First-principles data

r2SCAN predicts that hexagonal DyZnSn in P6₃/mmc has a volume of 22.9 Å³ per atom. r2SCAN+rVV10 gives monoclinic Li₅TiP₃ in C2/m a density of 1.91 g/cm^3, a decomposition energy (negative if stable) of 19 meV atom⁻¹ and a cohesive energy (E_coh) of 3.50 eV per atom. r2SCAN+U gives monoclinic La₂NiMnO₆ in P2₁/c a volume of 11.7 Å³ per atom. HSE06 predicts that CsBrF4 in C2/m has an enthalpy of formation of -1.62 eV per atom.